DFT results

* Si(100)-(2×1), with one Cl on each dimer atom versus amorphous SiO2 with 4.1 OH per nm², initial uptake of Ge2H6 with no inhibitor, precursor at 10 Pa: transition-state theory on rev-vdW-DF2//r2SCAN+rVV10 (no better than guessing on published processes) (remark: this method missed its lab check on sticking probabilities; first steps on ideal surfaces, not a film's selectivity; one patch of a glass that a learned potential made; the limits are for a further step that takes 1 s or no time; the slab has a lower form; this approach missed its lab check on selectivity; uptake on Cl-terminated Si may be too low) log10(uptake rate on Cl-terminated Si / uptake rate on SiO<sub>2</sub>) at 400 °C (lower bound) -8.7, log10(uptake rate on Cl-terminated Si / uptake rate on SiO<sub>2</sub>) at 500 °C (lower bound) -9.3, log10(uptake rate on Cl-terminated Si / uptake rate on SiO<sub>2</sub>) at 600 °C (lower bound) -9.8, upper bound on log10 of the ratio of the uptake rate on Cl-terminated Si to that on SiO<sub>2</sub> at 400 °C -0.7, upper bound on log10 of the ratio of the uptake rate on Cl-terminated Si to that on SiO<sub>2</sub> at 500 °C -0.6, upper bound on log10 of the ratio of the uptake rate on Cl-terminated Si to that on SiO<sub>2</sub> at 600 °C -0.5